DFT results

GaAlB2N4 (Cm); TPSS (remark: doubtful: it includes the strain energy of another functional's geometry); formation energy -0.75 eV/atom
GeTe2Zn (R-3m, No. 166); PET-MAD-S 1.6 (machine-learned potential) (remark: without LO-TO splitting); highest zone-center phonon frequency 177 cm-1